Computed values

F-terminated amorphous HfO₂ (6.7 F nm⁻²), reaction [C6H6N]H* + Ru(EtCp)2 → [C6H6N]Ru(EtCp)* + EtCpH (Ru(EtCp)2 = bis(ethylcyclopentadienyl)ruthenium) at a full inhibitor layer of aniline (bound by aniline → aniline*; 3.3 per nm²), 1.19 nm² surface unit cell, gas-phase pressure of 10 Pa
functional: transition-state theory on r2SCAN+rVV10
remark: not checked against measurements; a higher saddle may lie on the way; a spectator ligand has slipped on or left its metal; one patch of a glass that a learned potential made; the slab has a lower form; with estimated vibrations
log10 of the site-normalized net reaction rate in s⁻¹ at 150 °C, with competing channels neglected: -44.1
log10 of the site-normalized net reaction rate in s⁻¹ at 250 °C, with competing channels neglected: -35.9
log10 of the site-normalized net reaction rate in s⁻¹ at 350 °C, with competing channels neglected: -30.3

OCH₃-terminated α-cristobalite SiO₂(101) (4.9 OCH₃/nm²), reaction HfCl4 → HfCl3* + Cl* (opening one of the surface's Si-O bonds), 1.63 nm² surface unit cell, gas-phase pressure of 10 Pa
functional: transition-state theory on ωB97M-V//r2SCAN+rVV10
remark: r2SCAN+rVV10 missed its lab check on sticking probabilities; a higher saddle may lie on the way; with estimated vibrations
decadic logarithm of the rate coefficient in s⁻¹ for reaction out of the adsorbed state at 250 °C: -5.1